Crystal & System & Method & Remark & Result \\
\hline
the reaction N2H4* + F* → NH2NH* + HF* on Ir(100) & - & RPBE//rev-vdW-DF2 & a lower minimum lies just before the saddle & E$_{act}$ vs. separately adsorbed reactants 0.00 eV \\
Sn-O bond breaking by HF$_2$⁻(aq) in SnO$_2$ modeled as a Sn(OH)$_3$-OSn(OH)$_3$ cluster & extra explicit waters: 3, etchant: 1 M, path: new group binds to the metal first & ωB97M-V/SMD//B3LYP-D4 & this method missed its lab check; the metal has fewer neighbors than in many solids, so may react far more easily than its film; the metal may hold too few waters; ωB97M-V's barriers on metals are below measured ones; forms with a further bridge, which can be much lower, were left out & activation free energy at 25 °C (largest rise from the reactants or any earlier minimum) 53.7 kJ/mol; lg(k/s⁻¹) per bond from Eyring theory at 25 °C and c(etchant) = 1 mol/L 3.4 \\